At the N12 level, GaRhF6 (R-3) (lattice fixed to that of InRhF6) (remark: doubtful) shows an average high-frequency dielectric constant of 3.159 and a n_∞ (orientational average) of 1.777.

According to rev-vdW-DF2, BiSeCl (P63mc) (on the lattice of BiTeCl) has a calculated E_g^dir of 1.267 eV.

According to PET-OMat-S (machine-learned potential), Rb2ZnCl4 (I4/mmm) has a lowest optical phonon frequency at Γ (imaginary shown as negative) of 18.81 cm-1.

According to hybrid DFT (HSE06), ZnInAsS (R3m) has a calculated E_g^dir of 0.906 eV.